[DFT (r2SCAN)] amorphous InGaZnO4 with a low mass density of 5.24 g cm⁻³, O atom (neighbours Ga at 1.84 Å (which has 3 O), Zn at 1.97 Å (4 O), In at 2.07 Å (5 O); 2.83 Å from the defect) at an O vacancy (charge +1; the missing O was bonded to 1 In, 1 Ga and 1 Zn; nearest metals Ga at 1.6 Å, Zn at 2.4 Å, In at 3.3 Å, Zn at 3.3 Å and Zn at 3.4 Å) (remark: a learned potential made the glass; this form is never the stable one in HSE06): atomic s spin population ρs in the PAW sphere = 0.006 electrons, p-orbital spin population in the atom's PAW sphere = 0.062 electrons